When GeC4Si3 (P3m1) (at 10 gigapascals) is calculated with GFN1-xTB (tight binding), the cell volume per atom is 11.2 Å³/atom.
We ran DFT (PBEsol) on LuPtBi (P42/mmc) and found that its cell volume per atom is 24.7 Å³/atom.
We ran PET-OMat-S (machine-learned potential) on Ruddlesden-Popper Sr2SnO4 (I4/mmm) and found that its cell volume per atom is 15.4 Å³/atom.
We ran DFT (PBEsol) on PbSi3CGe3 (R3m) (at 6 gigapascals) and found that its cell volume per atom is 18.8 Å³/atom.